Calculated properties

crystal  space group  case  theory  volume change [%]
MgGeO2  P4mm  under 6 GPa pressure  rev-vdW-DF2  -14.64